First-principles data

We ran r2SCAN+rVV10 on Al_B in orthorhombic Ba4B2N4O (space group Cmce) (1-in-8 replacement) (remark: doubtful: it includes the strain energy of another functional's geometry) and found that its energy of substitution is 3.55 eV.
When P_N (site 2 of 2) in trigonal Nb8CN3 (space group P-3m1) (1-in-12 replacement) is calculated with HSE06, the energy of substitution is 2.49 eV.